Calculated properties

Mg$_2$O$_4$Pt in Cmmm; r²SCAN; volume 11.1 A^3/atom
La2ScMoO6 in P21/c; r²SCAN; calculated direct band gap 1.69 eV